Computed values

Task: estimate the TM result for Al₃CuAgNi₃ [Pmm2].
Answer: volume 12.6 Å³/atom

Task: estimate the DFT-r2SCAN result for Y₃MgLi₂S₆ [C2/m].
Answer: volume 19.9 Å³/atom

Q: What does optB86b-vdW give for Al₂CoCu₂ [I4/mmm]?
A: The computed band gap is 0.00 eV.

Q: What does HSE06+D3 give for Sn₄HfSe₁₀ [P3̄m1] (-4.5% strain along the [11̄00] axis, no transverse cell relaxation)?
A: The computed band gap is 0.72 eV.

Q: What does DD-RSH-CAM give for GaAsAl₄N₂P₄ [Cm]?
A: The computed band gap is 1.62 eV.

Task: estimate the r²SCAN+rVV10 result for Ge₂As₂Te₅ [P3̄m1] (+1.5% [0001] uniaxial strain).
Answer: volume 27.8 Å³/atom

Task: estimate the rVV10 result for C₁₀H₆Cl₂AuI₄N₂ [P1̄] (biaxially strained by -3% in the (001) plane, cell otherwise fixed).
Answer: density of states within about 0.4 eV of the Fermi level 0.113 states/eV per atom

Task: estimate the DD-r²SCANH result for Sr₂CPNIBr [Pm] (in the Ba₂CPNIBr lattice).
Answer: computed smallest direct gap 4.609 eV

Q: What does PBEsol+SOC give for Pt7Ni2 [P-31m] (spins alternating (0001) planes)?
A: The density of states within about 0.4 eV of the Fermi level is 1.517 states/eV per atom, the largest spin moment on one atom is 0.614 μB, the largest orbital moment on one atom, in size is 0.106 μB and the energy relative to the ferromagnetic start is 15.46 meV per Ni atom.

Q: What does DFT-r2SCAN give for Sn₂YLaSb₂O₁₂ [P31m] (ε_biax = +2.25% in the (0001) plane)?
A: The lattice constant a is 5.441 Å, the lattice constant c is 9.911 Å, the density is 5.885 g/cm³, the mean distance to the nearest neighbour is 2.073 Å, the shortest distance from La to its first shell of neighbours is 2.331 Å and the longest distance from La to its first shell of neighbours is 2.331 Å.

Q: What does DFT-PBEsol give for Sr2Fe3O5 [Immm]?
A: The volume is 12.2 Å³/atom.

Q: What does DFT-r2SCAN give for MgNi₁₂Si₃ [P4/mmm]?
A: The net magnetic moment is 0.15 μB/atom.

Q: What does DFT (LDA) give for TiHfS₃Se [Pm] (ε_biax = +1% in the (100) plane) (remark: doubtful: the gap is so narrow that the bands may be crossed or inverted)?
A: The computed smallest direct gap is 0.237 eV.

Q: What does HSE06+BSE give for La3O4At [P4/mmm]?
A: The reflectance at 589 nm is 15.06 % and the refractive index at 589 nm is 2.269.

Q: What does OFR2 give for Ta₃V₅ [P4/mmm]?
A: The formation energy is 0.02 eV/atom.

Task: estimate the PET-MAD-S 1.6 (machine-learned potential) result for BiPbAu₆ [Pmm2] (remark: doubtful: it relaxed to a cell whose proportions differ from the given one's by over 8%).
Answer: shear modulus (Hill average) 13.48 GPa, Young's modulus (Hill average) 38.44 GPa, Poisson's ratio (Hill average) 0.426, longitudinal speed of sound in a polycrystal 2.595 km/s, transverse speed of sound in a polycrystal 0.932 km/s and elastic Debye temperature 113.6 K